Simulation summary

A (001)-oriented slab of Cu1 Ni3 Sn2 (thickness ≈ 13 Å, indexed as {001} in the underlying tetragonal cell, Al substituted for the outermost Sn) was studied in PBE, where its work function φ equals 4.34 eV.
Within PBEsol+D3(BJ), the (001) face of rocksalt rubidium fluoride (slab thickness = 14.0 Å) (remark: doubtful) is found to have a calculated bandgap of 5.63 eV. In the lab, bulk RbF (rocksalt, Fm-3m) shows a band gap of 10.5 eV (80 K, direct, Γ15(3/2)-Γ1 interband threshold, optical absorption).
Within optB88-vdW, Sb on the Se site (Sb_Se) in 1T-platinum(IV) selenide (sublattice concentration 1/18) (remark: doubtful) is found to have an electronic density of states near the Fermi level (within about 0.4 eV) of 0.252 states/eV per atom.
Within HSE06@PBE, Al1 Ge1 H1 Sr1 in P3m1, no. 156 is found to have a calculated bandgap of 1.07 eV.